{"formula": "Sr3AlO", "sg": "Pm-3m", "xc": "HSE06", "formation energy [eV per atom]": -1.2}
{"formula": "cubic double perovskite TaAlSr2O6", "xc": "r²SCAN+D3(BJ)", "formation energy [eV per atom]": -3.4}
{"formula": "Cu2NiSi", "sg": "I4/mmm", "xc": "r2SCAN", "formation energy [eV per atom]": -0.2}
{"formula": "HgBeS2", "sg": "P-4m2", "xc": "PET-MAD-S 1.6+D3(BJ) (machine-learned potential)", "formation energy [eV per atom]": -0.7}
{"formula": "SnMg3Te4", "sg": "R-3m", "xc": "LDA", "remark": "doubtful: it includes the strain energy of another functional's geometry", "formation energy [eV per atom]": -0.6}
{"formula": "TiPtNiAl", "sg": "F-43m", "xc": "r2SCAN", "formation energy [eV per atom]": -0.8}
{"formula": "RbBr2", "sg": "I4/mmm", "xc": "r²SCAN+D3(BJ)-ATM+SOC", "formation energy [eV per atom]": -1.5}
{"formula": "Au2Rb2Cs2HCl", "sg": "P2/m", "xc": "r2SCAN", "formation energy [eV per atom]": -0.7}
{"formula": "AlIn4PSb4", "sg": "I-4m2", "xc": "r2SCAN", "formation energy [eV per atom]": -0.2}
{"formula": "Pb2Ge3Si3", "sg": "Amm2", "xc": "HSE06", "formation energy [eV per atom]": 0.3}
{"formula": "CaSrBaS3", "sg": "C2/m", "xc": "r2SCAN", "formation energy [eV per atom]": -2.4}
{"formula": "Zn2Co2Ge", "sg": "P-3m1", "xc": "LAK", "remark": "doubtful: it includes the strain energy of another functional's geometry", "formation energy [eV per atom]": 0.2}
{"formula": "Cu3Ga", "sg": "Pm-3m", "xc": "HSE06", "formation energy [eV per atom]": -0.1}
{"formula": "SnHgF6", "sg": "R-3", "xc": "PET-MAD-S 1.6 (machine-learned potential)", "formation energy [eV per atom]": -2.3}
{"formula": "InAl2", "sg": "Pmmn", "xc": "PBEsol", "formation energy [eV per atom]": 0.1}
{"formula": "ZnBa4", "sg": "I4/mmm", "xc": "MS-PBEl", "remark": "doubtful: it includes the strain energy of another functional's geometry", "formation energy [eV per atom]": 0.0}